Calculated properties

HSE12+SOC run on cesium palladium bromide (CsPdBr3) (C2/m, no. 12), (010)-oriented surface, 21.4 Å slab finished: E_vac − E_CBM = 4.21 eV
TASK run on Cd4 Hg1 Se1 Te4 (010) surface (Imm2, no. 44), 11.4 Å slab finished: E_vac − E_CBM = 3.91 eV
GGA-PBEsol run on Mo2 S1 Se1 Te2, V_Te (q = 0) (site 2 of 2) in a sheet, supercell of 36 atoms (remark: doubtful) finished: E_vac − E_CBM = 4.30 eV
TM run on Hg1 Se1 Te1 Zn1 (100) surface (Pmn2_1, no. 31), 4.3 Å slab finished: E_vac − E_CBM = 3.58 eV